Computed values

Q: What does LDA give for strontium zirconium oxide (Imma, No. 74) (remark: doubtful: it includes the strain energy of another functional's geometry)?
A: The ΔEf is -3.7 eV per atom.
Measurements on SrZrO3 (Pnma) find a formation enthalpy of -1767.3 kJ/mol (298 K).